Relaxed structures from a DFT study of these cases, among others:
- a bilayer of GaSe-type Ga2SSe (Se-Ga-Ga-S from the bottom) on PtSe2 in AbC AccA stacking; sites lettered from the bottom, anions in capitals, strained to a common lattice
- a bilayer of GaSe-type Ga2SSe (Se-Ga-Ga-S from the bottom) on PtSe2 in AbC BaaB stacking; sites lettered from the bottom, anions in capitals, strained to a common lattice
- a bilayer of GaSe-type Ga2SSe (Se-Ga-Ga-S from the bottom) on PtSe2 midway between AbC AccA and AbC BaaB stacking; sites lettered from the bottom, anions in capitals, strained to a common lattice
- a bilayer of GaSe-type Ga2SSe (Se-Ga-Ga-S from the bottom) on PtSe2 in AbC CbbC stacking; sites lettered from the bottom, anions in capitals, strained to a common lattice
- a bilayer of GaSe-type Ga2SSe (Se-Ga-Ga-S from the bottom) on PtSe2 sliding from AbC AccA to AbC BaaB stacking; sites lettered from the bottom, anions in capitals, strained to a common lattice
- a bilayer of GaSe-type Ga2SSe (Se-Ga-Ga-S from the bottom) on PtSe2 with its upper layer shifted 1/6 of the cell's long diagonal from AbC CbbC stacking; sites lettered from the bottom, anions in capitals, strained to a common lattice
- a bilayer of GaSe-type Ga2SSe (Se-Ga-Ga-S from the bottom) on PtSe2 with its upper layer shifted 5/12 of the cell's long diagonal from AbC CbbC stacking; sites lettered from the bottom, anions in capitals, strained to a common lattice
- a bilayer of GaSe-type Ga2SSe (Se-Ga-Ga-S from the bottom) on PtSe2 with its upper layer shifted 7/12 of the cell's long diagonal from AbC CbbC stacking; sites lettered from the bottom, anions in capitals, strained to a common lattice

They can include metastable forms, forms that only their symmetry keeps from distorting, and reference structures, such as a clean host or a free molecule. Many lattices were held, and may come from another functional.

A free-standing sheet (2 Ga, 1 Pt, 1 S and 3 Se atoms), relaxed in r2SCAN+rVV10:
7
Lattice="3.1829 -1.8377 0 3.1829 1.8377 0 0 0 25" pbc="T T F"
Se 0 0 6.878
Pt 2.122 0 8.211
Se 4.244 0 9.545
Se 4.244 0 13.436
Ga 2.122 0 14.634
Ga 2.122 0 17.07
S 4.244 0 18.101

A free-standing sheet (2 Ga, 1 Pt, 1 S and 3 Se atoms), relaxed in r2SCAN+rVV10 with the layers' lateral shift held:
7
Lattice="3.1829 -1.8377 0 3.1829 1.8377 0 0 0 25" pbc="T T F"
Se 0.001 0 7.031
Pt 2.124 0 8.365
Se 4.241 0 9.697
Se 5.321 0 13.303
Ga 3.196 0 14.5
Ga 3.169 0 16.936
S 5.29 0 17.967

A free-standing sheet (2 Ga, 1 Pt, 1 S and 3 Se atoms), relaxed in r2SCAN+rVV10:
7
Lattice="3.1829 -1.8377 0 3.1829 1.8377 0 0 0 25" pbc="T T F"
Se 0 0 7.222
Pt 2.122 0 8.558
Se 4.244 0 9.887
Se 0 0 13.096
Ga 4.244 0 14.293
Ga 4.244 0 16.729
S 0 0 17.759

A free-standing sheet (2 Ga, 1 Pt, 1 S and 3 Se atoms), relaxed in r2SCAN+rVV10 with the layers' lateral shift held:
7
Lattice="3.1829 -1.8377 0 3.1829 1.8377 0 0 0 25" pbc="T T F"
Se 0 0 7.192
Pt 2.121 0 8.528
Se 4.246 0 9.858
Se 0.523 0 13.135
Ga 4.767 0 14.332
Ga 4.782 0 16.768
S 0.538 0 17.798

A free-standing sheet (2 Ga, 1 Pt, 1 S and 3 Se atoms), relaxed in r2SCAN+rVV10 with the layers' lateral shift held:
7
Lattice="3.1829 -1.8377 0 3.1829 1.8377 0 0 0 25" pbc="T T F"
Se 0.001 0 7.166
Pt 2.121 0 8.501
Se 4.244 0 9.832
Se 1.06 0 13.16
Ga 5.302 0 14.358
Ga 5.307 0 16.793
S 1.063 0 17.824

A free-standing sheet (2 Ga, 1 Pt, 1 S and 3 Se atoms), relaxed in r2SCAN+rVV10 with the layers' lateral shift held:
7
Lattice="3.1829 -1.8377 0 3.1829 1.8377 0 0 0 25" pbc="T T F"
Se 0.001 0 7.195
Pt 2.122 0 8.529
Se 4.243 0 9.861
Se 1.598 0 13.133
Ga 5.839 0 14.33
Ga 5.831 0 16.766
S 1.587 0 17.796

A free-standing sheet (2 Ga, 1 Pt, 1 S and 3 Se atoms), relaxed in r2SCAN+rVV10:
7
Lattice="3.1829 -1.8377 0 3.1829 1.8377 0 0 0 25" pbc="T T F"
Se 0 0 7.224
Pt 2.122 0 8.559
Se 4.244 0 9.891
Se 2.122 0 13.095
Ga 0 0 14.291
Ga 0 0 16.727
S 2.122 0 17.758

A free-standing sheet (2 Ga, 1 Pt, 1 S and 3 Se atoms), relaxed in r2SCAN+rVV10 with the layers' lateral shift held:
7
Lattice="3.1829 -1.8377 0 3.1829 1.8377 0 0 0 25" pbc="T T F"
Se 6.364 0 7.032
Pt 2.121 0 8.366
Se 4.247 0 9.699
Se 3.167 0 13.302
Ga 1.05 0 14.5
Ga 1.074 0 16.935
S 3.196 0 17.966

A free-standing sheet (2 Ga, 1 Pt, 1 S and 3 Se atoms), relaxed in rev-vdW-DF2:
7
Lattice="3.2064 -1.8512 0 3.2064 1.8512 0 0 0 25" pbc="T T F"
Se 0 0 6.901
Pt 2.138 0 8.238
Se 4.275 0 9.576
Se 4.275 0 13.369
Ga 2.138 0 14.591
Ga 2.138 0 17.045
S 4.275 0 18.091

A free-standing sheet (2 Ga, 1 Pt, 1 S and 3 Se atoms), relaxed in rev-vdW-DF2 with the layers' lateral shift held:
7
Lattice="3.2064 -1.8512 0 3.2064 1.8512 0 0 0 25" pbc="T T F"
Se 0.001 0 7.053
Pt 2.139 0 8.391
Se 4.272 0 9.727
Se 5.36 0 13.236
Ga 3.218 0 14.458
Ga 3.193 0 16.911
S 5.33 0 17.958

A free-standing sheet (2 Ga, 1 Pt, 1 S and 3 Se atoms), relaxed in rev-vdW-DF2:
7
Lattice="3.2064 -1.8512 0 3.2064 1.8512 0 0 0 25" pbc="T T F"
Se 0 0 7.267
Pt 2.138 0 8.608
Se 4.275 0 9.939
Se 0 0 13.011
Ga 4.275 0 14.232
Ga 4.275 0 16.686
S 0 0 17.731

A free-standing sheet (2 Ga, 1 Pt, 1 S and 3 Se atoms), relaxed in rev-vdW-DF2 with the layers' lateral shift held:
7
Lattice="3.2064 -1.8512 0 3.2064 1.8512 0 0 0 25" pbc="T T F"
Se 0 0 7.232
Pt 2.136 0 8.572
Se 4.277 0 9.904
Se 0.526 0 13.055
Ga 4.802 0 14.276
Ga 4.818 0 16.73
S 0.542 0 17.775

A free-standing sheet (2 Ga, 1 Pt, 1 S and 3 Se atoms), relaxed in rev-vdW-DF2 with the layers' lateral shift held:
7
Lattice="3.2064 -1.8512 0 3.2064 1.8512 0 0 0 25" pbc="T T F"
Se 0.001 0 7.199
Pt 2.136 0 8.538
Se 4.276 0 9.872
Se 1.068 0 13.085
Ga 5.341 0 14.306
Ga 5.346 0 16.76
S 1.071 0 17.806

A free-standing sheet (2 Ga, 1 Pt, 1 S and 3 Se atoms), relaxed in rev-vdW-DF2 with the layers' lateral shift held:
7
Lattice="3.2064 -1.8512 0 3.2064 1.8512 0 0 0 25" pbc="T T F"
Se 0.001 0 7.23
Pt 2.137 0 8.568
Se 4.274 0 9.904
Se 1.61 0 13.057
Ga 5.881 0 14.277
Ga 5.874 0 16.731
S 1.599 0 17.777

A free-standing sheet (2 Ga, 1 Pt, 1 S and 3 Se atoms), relaxed in rev-vdW-DF2:
7
Lattice="3.2064 -1.8512 0 3.2064 1.8512 0 0 0 25" pbc="T T F"
Se 0 0 7.257
Pt 2.138 0 8.596
Se 4.275 0 9.932
Se 2.138 0 13.018
Ga 0 0 14.239
Ga 0 0 16.693
S 2.138 0 17.739

A free-standing sheet (2 Ga, 1 Pt, 1 S and 3 Se atoms), relaxed in rev-vdW-DF2 with the layers' lateral shift held:
7
Lattice="3.2064 -1.8512 0 3.2064 1.8512 0 0 0 25" pbc="T T F"
Se 6.411 0 7.055
Pt 2.136 0 8.392
Se 4.278 0 9.729
Se 3.19 0 13.235
Ga 1.059 0 14.456
Ga 1.082 0 16.91
S 3.22 0 17.956

A free-standing sheet (2 Ga, 1 Pt, 1 S and 3 Se atoms), relaxed in optB86b-vdW:
7
Lattice="3.2011 -1.8482 0 3.2011 1.8482 0 0 0 25" pbc="T T F"
Se 0 0 6.903
Pt 2.134 0 8.243
Se 4.268 0 9.583
Se 4.268 0 13.37
Ga 2.134 0 14.593
Ga 2.134 0 17.042
S 4.268 0 18.09

A free-standing sheet (2 Ga, 1 Pt, 1 S and 3 Se atoms), relaxed in optB86b-vdW with the layers' lateral shift held:
7
Lattice="3.2011 -1.8482 0 3.2011 1.8482 0 0 0 25" pbc="T T F"
Se 0.001 0 7.053
Pt 2.136 0 8.393
Se 4.265 0 9.732
Se 5.352 0 13.239
Ga 3.213 0 14.461
Ga 3.187 0 16.91
S 5.321 0 17.958

A free-standing sheet (2 Ga, 1 Pt, 1 S and 3 Se atoms), relaxed in optB86b-vdW:
7
Lattice="3.2011 -1.8482 0 3.2011 1.8482 0 0 0 25" pbc="T T F"
Se 0 0 7.263
Pt 2.134 0 8.607
Se 4.268 0 9.94
Se 0 0 13.017
Ga 4.268 0 14.239
Ga 4.268 0 16.688
S 0 0 17.735

A free-standing sheet (2 Ga, 1 Pt, 1 S and 3 Se atoms), relaxed in optB86b-vdW with the layers' lateral shift held:
7
Lattice="3.2011 -1.8482 0 3.2011 1.8482 0 0 0 25" pbc="T T F"
Se 0 0 7.227
Pt 2.133 0 8.57
Se 4.27 0 9.905
Se 0.525 0 13.061
Ga 4.794 0 14.283
Ga 4.81 0 16.732
S 0.541 0 17.78

A free-standing sheet (2 Ga, 1 Pt, 1 S and 3 Se atoms), relaxed in optB86b-vdW with the layers' lateral shift held:
7
Lattice="3.2011 -1.8482 0 3.2011 1.8482 0 0 0 25" pbc="T T F"
Se 0.001 0 7.196
Pt 2.133 0 8.537
Se 4.268 0 9.874
Se 1.066 0 13.09
Ga 5.332 0 14.312
Ga 5.337 0 16.762
S 1.069 0 17.809

A free-standing sheet (2 Ga, 1 Pt, 1 S and 3 Se atoms), relaxed in optB86b-vdW with the layers' lateral shift held:
7
Lattice="3.2011 -1.8482 0 3.2011 1.8482 0 0 0 25" pbc="T T F"
Se 0.001 0 7.226
Pt 2.134 0 8.567
Se 4.267 0 9.905
Se 1.607 0 13.062
Ga 5.871 0 14.284
Ga 5.864 0 16.733
S 1.596 0 17.781

A free-standing sheet (2 Ga, 1 Pt, 1 S and 3 Se atoms), relaxed in optB86b-vdW:
7
Lattice="3.2011 -1.8482 0 3.2011 1.8482 0 0 0 25" pbc="T T F"
Se 0 0 7.254
Pt 2.134 0 8.595
Se 4.268 0 9.933
Se 2.134 0 13.024
Ga 0 0 14.245
Ga 0 0 16.695
S 2.134 0 17.743

A free-standing sheet (2 Ga, 1 Pt, 1 S and 3 Se atoms), relaxed in optB86b-vdW with the layers' lateral shift held:
7
Lattice="3.2011 -1.8482 0 3.2011 1.8482 0 0 0 25" pbc="T T F"
Se 6.401 0 7.054
Pt 2.133 0 8.394
Se 4.271 0 9.734
Se 3.184 0 13.237
Ga 1.056 0 14.46
Ga 1.081 0 16.909
S 3.215 0 17.957

A free-standing sheet (2 Ga, 1 Pt, 1 S and 3 Se atoms), relaxed in LDA:
7
Lattice="3.1591 -1.8239 0 3.1591 1.8239 0 0 0 25" pbc="T T F"
Se 0 0 6.994
Pt 2.106 0 8.308
Se 4.212 0 9.622
Se 4.212 0 13.372
Ga 2.106 0 14.57
Ga 2.106 0 16.978
S 4.212 0 18.005

A free-standing sheet (2 Ga, 1 Pt, 1 S and 3 Se atoms), relaxed in LDA with the layers' lateral shift held:
7
Lattice="3.1591 -1.8239 0 3.1591 1.8239 0 0 0 25" pbc="T T F"
Se 0 0 7.153
Pt 2.108 0 8.469
Se 4.21 0 9.782
Se 5.278 0 13.233
Ga 3.168 0 14.431
Ga 3.148 0 16.839
S 5.254 0 17.866

A free-standing sheet (2 Ga, 1 Pt, 1 S and 3 Se atoms), relaxed in LDA:
7
Lattice="3.1591 -1.8239 0 3.1591 1.8239 0 0 0 25" pbc="T T F"
Se 0 0 7.413
Pt 2.106 0 8.733
Se 4.212 0 10.041
Se 0 0 12.975
Ga 4.212 0 14.173
Ga 4.212 0 16.581
S 0 0 17.607

A free-standing sheet (2 Ga, 1 Pt, 1 S and 3 Se atoms), relaxed in LDA with the layers' lateral shift held:
7
Lattice="3.1591 -1.8239 0 3.1591 1.8239 0 0 0 25" pbc="T T F"
Se 0 0 7.37
Pt 2.104 0 8.688
Se 4.214 0 9.999
Se 0.517 0 13.024
Ga 4.73 0 14.222
Ga 4.748 0 16.63
S 0.535 0 17.656

A free-standing sheet (2 Ga, 1 Pt, 1 S and 3 Se atoms), relaxed in LDA with the layers' lateral shift held:
7
Lattice="3.1591 -1.8239 0 3.1591 1.8239 0 0 0 25" pbc="T T F"
Se 0.001 0 7.331
Pt 2.105 0 8.648
Se 4.212 0 9.961
Se 1.051 0 13.058
Ga 5.261 0 14.257
Ga 5.268 0 16.665
S 1.056 0 17.692

A free-standing sheet (2 Ga, 1 Pt, 1 S and 3 Se atoms), relaxed in LDA with the layers' lateral shift held:
7
Lattice="3.1591 -1.8239 0 3.1591 1.8239 0 0 0 25" pbc="T T F"
Se 0.001 0 7.367
Pt 2.106 0 8.683
Se 4.211 0 9.997
Se 1.586 0 13.026
Ga 5.794 0 14.224
Ga 5.787 0 16.633
S 1.575 0 17.659

A free-standing sheet (2 Ga, 1 Pt, 1 S and 3 Se atoms), relaxed in LDA:
7
Lattice="3.1591 -1.8239 0 3.1591 1.8239 0 0 0 25" pbc="T T F"
Se 0 0 7.401
Pt 2.106 0 8.717
Se 4.212 0 10.032
Se 2.106 0 12.984
Ga 0 0 14.182
Ga 0 0 16.591
S 2.106 0 17.617

A free-standing sheet (2 Ga, 1 Pt, 1 S and 3 Se atoms), relaxed in LDA with the layers' lateral shift held:
7
Lattice="3.1591 -1.8239 0 3.1591 1.8239 0 0 0 25" pbc="T T F"
Se 6.317 0 7.156
Pt 2.105 0 8.471
Se 4.214 0 9.785
Se 3.146 0 13.231
Ga 1.045 0 14.429
Ga 1.063 0 16.837
S 3.17 0 17.864

A free-standing sheet (2 Ga, 1 Pt, 1 S and 3 Se atoms), relaxed in r2SCAN+rVV10 with the layers' lateral shift held:
7
Lattice="3.1829 -1.8377 0 3.1829 1.8377 0 0 0 25" pbc="T T F"
Se 3.183 1.836 7.106
Pt 2.121 -0.002 8.44
Se 4.244 0.004 9.772
Se 1.061 0.443 13.214
Ga 5.303 0.449 14.412
Ga 5.306 0.472 16.847
S 1.063 0.473 17.878
